With DFT (r2SCAN), we obtain for the fluorine–nitrogen complex (F<sub>O</sub>–N<sub>O</sub>) in α-alumina (net charge 0 e) an Al Bader charge (one atom, 3.1 Å from the defect center) of 2.49 e, an O Bader charge (one atom, 3.2 Å from the defect center) of -1.68 e, an O Bader charge (one atom, 3.4 Å from the defect center) of -1.67 e, an O Bader charge (one atom, 3.5 Å from the defect center) of -1.67 e, an O Bader charge (one atom, 4.0 Å from the defect center) of -1.67 e and an O Bader charge (one atom, 4.7 Å from the defect center) of -1.68 e.
Calculations on a surface Al atom (bonded to 6 Ni and 4 Al, and to Cl of the adsorbate; level with the adsorbate-free surface's top heavy atom; one of 2 alike) beside reacted SiMe2Cl2 (split into C2H6ClSi (on Al and Ni) and Cl (on Al and Ni)) on pristine NiAl (110) facet (areal coverage of 1.08 per square nanometer) with r²SCAN on r²SCAN+rVV10 geometries (remark: other products may be lower) yield a ground-state q<sub>Bader</sub>(Al) of 1.78 e and a Bader charge of Al with the core hole (hole charge included) of 0.35 e.
Calculations on an Al atom (in C2H6Al; bonded to 2 C, and to 2 N of the surface) of the adsorbed product of the step N-H* + AlMe3 → N-AlMe2* + CH4 on AlN(10-10), with one NH2 on each top Al and one H on each top N (coverage 1.08 per nm²) with r²SCAN on r²SCAN+rVV10 geometries (remark: the product may have lower forms) yield a ground-state q<sub>Bader</sub>(Al) of 2.34 e, a Bader charge of Al with the core hole (hole charge included) of 2.46 e and a gain in QTAIM electron population of the adsorbate due to the core hole (exaggerates the charge transfer) of 0.38.
With r²SCAN on r²SCAN+rVV10 geometries, we obtain for a surface Al atom (bonded to 6 Ru and 3 Al, and to 2 C of the adsorbate; 0.3 Å below the adsorbate-free surface's top heavy atom) beside intact adsorbed NiCp2 on pristine RuAl (110) facet (areal coverage of 1.00 per square nanometer) (remark: partly dissociated, with a bond stretched by over 18%) a ground-state q<sub>Bader</sub>(Al) of 2.12 e and a Bader charge of Al with the core hole (hole charge included) of 1.00 e.
With r²SCAN on r²SCAN+rVV10 geometries, we obtain for an Al atom (bonded to O and 2 C, and to 2 Ir of the surface) of intact adsorbed AlMe2(OiPr) on adsorbate-free Ir(111) (areal coverage of 0.98 per square nanometer) (remark: partly dissociated, with a bond stretched by over 18%) a ground-state q<sub>Bader</sub>(Al) of 2.28 e, a Bader charge of Al with the core hole (hole charge included) of 1.97 e and a gain in QTAIM electron population of the adsorbate due to the core hole (exaggerates the charge transfer) of 1.12.
Calculations on the aluminum–phosphorus complex (Al<sub>Ge</sub>–P<sub>Ge</sub>) in diamond-cubic germanium (space group Fd-3m, No. 227) (at the measured lattice, charge 0, atom: Al with 1 P at 2.41 Å and 3 Ge at 2.45 to 2.46 Å, part of the defect) with DFT (r2SCAN) yield an Al Bader charge q (ground state) of 1.88 e.
Calculations on an Al atom (in C4H10AlO; bonded to O and C, and to 3 N of the surface) of the adsorbed product of the step N-H* + AlMe2(OiPr) → N-AlMe(OiPr)* + CH4 on β-Si<sub>3</sub>N<sub>4</sub>(0001) surface with 6.0 NH<sub>2</sub> and 6.0 NH groups per nm² (areal coverage of 0.67 per square nanometer) with r²SCAN on r²SCAN+rVV10 geometries (remark: the product may have lower forms) yield a ground-state q<sub>Bader</sub>(Al) of 2.41 e, a Bader charge of Al with the core hole (hole charge included) of 2.63 e and a gain in QTAIM electron population of the adsorbate due to the core hole (exaggerates the charge transfer) of 0.43.
Calculations on an additional Al atom in F-doped silica glass (SiOF) with 7% F (q = +1, average of the lowest-energy sites of the cells) with DFT (r2SCAN) (remark: the glass is a bond-switching model) yield a net atomic charge of Al from Bader analysis of 2.54 e and a N↑ − N↓ of 0 μB.
Calculations on an Al atom (bonded to 3 Cl, and to 2 O of the surface) of intact adsorbed AlCl3 on bare non-crystalline InGaZnO<sub>4</sub> (areal coverage of 0.86 per square nanometer) with r²SCAN on r²SCAN+rVV10 geometries (remark: one small patch, and a learned potential made the glass) yield a ground-state q<sub>Bader</sub>(Al) of 2.44 e, a Bader charge of Al with the core hole (hole charge included) of 2.65 e and a gain in QTAIM electron population of the adsorbate due to the core hole (exaggerates the charge transfer) of 0.32.
With DFT (r2SCAN), we obtain for an Al atom (bonded to 5 O at 1.80 to 1.91 Å; 3.9 Å into the amorphous Al2O3 from the electrode's outer plane) in a stack of amorphous Al<sub>2</sub>O<sub>3</sub> MIM capacitor with Ru(0001) electrodes (remark: one small model of the interface; the stack has a lower, rebuilt form) a q<sub>Bader</sub>(Al) in the ground state of 2.59 e and an occupancy gain of the atom carrying the core hole (states within about ±1 eV of E<sub>F</sub>) of 0.00.
With r²SCAN (VASP), we obtain for Al substituting for In at an intrinsic stacking fault (ISF) on (111) in indium arsenide (InAs) (space group F-43m, No. 216) (net charge 0 e) a Bader charge of Al at the site nearest the fault plane of 2.0 e, a closest aluminum–arsenic contact at the position nearest the plane of the fault of 2.494 Å, an Al off-site displacement (site nearest the fault plane) of 0.00 Å, a QTAIM charge of Al at a site remote from the fault of 2.0 e, a distance from Al to its nearest As neighbor in the bulk-like region far from the fault of 2.494 Å and an off-center displacement of Al far from the fault of 0.00 Å.
Calculations on an extra Al atom in amorphous Cu50Ta50 (relaxed from the largest voids, mean over sites) with DFT (r2SCAN) (remark: a learned potential made the glass) yield a Bader charge of Al at rest of 1.22 e, a volume enclosed by the zero-flux surfaces around Al at its equilibrium site of 8.8 Å^3, a local moment on the Al atom at its resting site of 0.0 μB and a d<sub>min</sub>(Al–X) at rest, X = any neighbouring atom of 2.38 Å.